Simulation summary

crystal	space group	case	functional	remark	enthalpy of formation [eV/atom]
Tl3CdSb	P21/m	-	DFT (r2SCAN)	-	0.07
intermetallic LaYNi₇	R3m	-	DFT (PBEsol)	-	-0.34
tantalum tungsten rhenium selenide (TaW₂ReSe₈)	Pmm2	-	r²SCAN+D3(BJ)	-	-0.59
titanium diselenide	P6₃/mmc	atomically thin sheet, 1 ML	rev-vdW-DF2	-	-1.07
ScBiO3	Pnma	-	DFT (r2SCAN)	-	-2.54
intermetallic Rh₂Co₃	P-6m2	-	PET-OMat-S (machine-learned potential)	-	0.05
titanium niobium carbide (Ti₃Nb₃C₂)	Pmm2	-	hybrid DFT (HSE06)	doubtful: it includes the strain energy of another functional's geometry	-0.46
titanium hafnium molybdenum carbide (Ti₂HfMoC₄)	C2/m	-	hybrid DFT (HSE06)	doubtful: it includes the strain energy of another functional's geometry	-0.75
At1 C2 Ca2	C2/c	-	hybrid DFT (HSE06)	doubtful: it includes the strain energy of another functional's geometry	-0.60
vanadium telluride (V₃Te)	Pm-3n	-	SCAN	doubtful: it includes the strain energy of another functional's geometry	-0.23
N2 Se1 Zr2	P6₃/mmc	-	r²SCAN+rVV10	-	-1.95
O8 Sc1 Si2 Ta1	I-4m2	-	DFT (PBEsol)	-	-3.06